monoclinic HfO2, interstitial Ti atom, total magnetic moment 1 μB for q = -1 and 0 μB for q = -2 by DD-r2SCAN => generalized coordinate change ΔQ, charge states -1/-2 2.81 amu^½ Å, maximum ionic displacement between the -1 and -2 charge states 0.16 Å